DFT results

We ran r²SCAN on the (11-24) surface of ZrTiB4 (P6/mmm) and found that its work function φ is 4.0 eV.
We ran r2SCAN+D4 on rhombohedral WMo6(11-23) surface (R-3m) and found that its work function φ is 4.0 eV.
When orthorhombic SnSb2(310) surface (Cmmm) is calculated with r2SCAN+rVV10, the work function φ is 4.2 eV.
We ran GGA-PBEsol on tetragonal V2Mo3H(112) surface (I-4m2) and found that its work function φ is 4.1 eV.
We ran r²SCAN on cubic Sc3WN(210) surface (Pm-3m) and found that its work function φ is 3.3 eV.
We ran r²SCAN on hexagonal Hf2InP(10-10) surface (P6_3/mmc) and found that its work function φ is 3.9 eV.
When tetragonal Mg2NiZnGe2(111) surface (P-4m2) (NSP calculation) is calculated with GGA-PBEsol, the work function φ is 4.3 eV.
When the (211) surface of C15 LaMg2 (Fd-3m) is calculated with r²SCAN, the work function φ is 3.3 eV.
When orthorhombic RuBeP(210) surface (Pnma) is calculated with GGA-PBEsol, the work function φ is 4.7 eV.
We ran r2SCAN+rVV10 on monoclinic ZnAl6Si2(111) surface (C2/m) and found that its work function φ is 4.2 eV.
We ran LDA on the (211) surface of ErHg2In (Fm-3m) and found that its work function φ is 4.2 eV.
When orthorhombic Ce3MnC3(111) surface (Cmcm) is calculated with r²SCAN, the work function φ is 2.2 eV.
When Heusler ScCu2Al(331) surface is calculated with GGA-PBEsol, the work function φ is 3.6 eV.
We ran r²SCAN on the (01-18) surface of Ti2Be2C3 (R-3m) and found that its work function φ is 4.5 eV.
We ran r2SCAN+rVV10 on trigonal As5Te4(0001) surface (P-3m1) and found that its work function φ is 4.2 eV.
When hexagonal Mo2Ga2C(10-10) surface (P6_3/mmc) is calculated with r²SCAN, the work function φ is 4.3 eV.
When the (11-20) surface of YbCu2Al (P63/mmc) is calculated with r²SCAN, the work function φ is 4.0 eV.
When orthorhombic HfZrAl5Si(112) surface (Pmma) is calculated with r²SCAN, the work function φ is 4.1 eV.
When tetragonal DyPaNi2B8(112) surface (I4/mmm) (NSP calculation) is calculated with r²SCAN, the work function φ is 3.9 eV.
We ran r²SCAN on orthorhombic Mg2TiB6(231) surface (Pbam) and found that its work function φ is 3.9 eV.
When the (131) surface of MgAlB4 (Cmmm) is calculated with r²SCAN, the work function φ is 4.3 eV.
When orthorhombic La5Pb2Ge2(001) surface (Cmce) is calculated with r²SCAN, the work function φ is 2.6 eV.
When hexagonal La4InO3(10-10) surface (P6_3/mmc) is calculated with r²SCAN, the work function φ is 2.8 eV.
We ran r²SCAN on cubic ScFeCo2(331) surface (Fm-3m) and found that its work function φ is 3.8 eV.
We ran r²SCAN on L10-ordered MnIr(201) surface and found that its work function φ is 4.5 eV.
We ran r²SCAN on tetragonal YW4C4(100) surface (I4/m) and found that its work function φ is 3.4 eV.
We ran r²SCAN on tetragonal CuBe2(110) surface (I4/mmm) and found that its work function φ is 5.2 eV.
We ran r²SCAN on orthorhombic ScPtAl(201) surface (Pnma) and found that its work function φ is 3.8 eV.
We ran r²SCAN on tetragonal WOI4(110) surface (I4/m) and found that its work function φ is 5.7 eV.
When cubic Sc2ReAl(110) surface (Fm-3m) is calculated with r²SCAN, the work function φ is 3.8 eV.
When orthorhombic Pr4TmPb3Ge(100) surface (Cmc2_1) is calculated with r²SCAN, the work function φ is 4.4 eV.
When 1T-GeTe2(20-21) surface (P-3m1) is calculated with r2SCAN+D4, the work function φ is 4.8 eV.